According to GGA-PBEsol, a 6-atom Pd cluster on bare distorted cubic TaN(100) (remark: a soft, vacancy-free slab, unlike the real crystal; the same calculation in r2SCAN+rVV10 missed its lab check; reactions weren't searched for, so a lower one may exist) has an energy of the surface-bond-breaking configuration relative to the lowest-energy intact configuration of -0.51 eV.
At the r²SCAN+rVV10 level, Pt_4 on NH-terminated TiN(111), NH filling every site of the next N layer (remark: an idealized termination; this method missed its lab check; reactions weren't searched for, so a lower one may exist) shows an energy of the surface-bond-breaking configuration relative to the lowest-energy intact configuration of -1.34 eV.
At the GGA-PBEsol level, Ni_2 cluster on the clean RuO<sub>2</sub>(110) surface (remark: the slab's magnetism may be an artefact; the same calculation in r2SCAN+rVV10 missed its lab check; reactions weren't searched for, so a lower one may exist) shows an energy of the surface-bond-breaking configuration relative to the lowest-energy intact configuration of -0.46 eV.
According to r²SCAN+rVV10, a 6-atom Re nanocluster on a single-layer 1T-HfS<sub>2</sub> nanosheet (remark: this method missed its lab check; reactions weren't searched for, so a lower one may exist) has an energy of the surface-bond-breaking configuration relative to the lowest-energy intact configuration of -1.08 eV.